MS-B86bl gives a (10$\bar{1}$0)-oriented slab of PdPt$_2$Sr$_6$ (ca. 13 Å thick, in the ordered crystal's own setting) (remark: doubtful) a density of states within about 0.2 eV of the Fermi level of 0.430 states/eV per atom. r²SCAN predicts that Ba2LiAg3InGe3 (P-4m2) has a reflectance at 589 nm of 57.85 %, a refractive index at 589 nm of 1.375, an extinction coefficient at 589 nm of 2.722, a refractive index at 193 nm of 1.100 and an extinction coefficient at 193 nm of 1.685. r2SCAN+rVV10 predicts that AgZr$_4$Hf (P4/mmm, no. 123) has a density of states within about 0.2 eV of the Fermi level of 1.042 states/eV per atom. HISS predicts that an Au$_3$Pd$_4$(010) slab (Immm, no. 71) (7.9 Å thick) has a work function of 5.27 eV. PBEsol predicts that Sb$_\text{Te}$ (site 1 of 5) in ordered GeS$_{0.375}$Te$_{0.625}$ (Pm, no. 6) (on 1 of 10 sublattice sites) has a lattice constant a of 4.167 Å, a lattice constant b of 4.009 Å, a lattice constant c of 22.89 Å, a mean distance from the doped site to its 6 nearest neighbours of 2.900 Å and a change in volume per atom of -0.410 %. HSE06 gives γ-PdCl2 (P21/c) a theoretical band gap of 2.02 eV. HSE06 gives SrGeN$_2$ (I$\bar{4}$2d, no. 122) a theoretical band gap of 4.03 eV. PBEsol gives VNbCa$_3$O$_8$ (Cm, no. 8) (remark: doubtful) an electron effective mass of 3.55 m_e.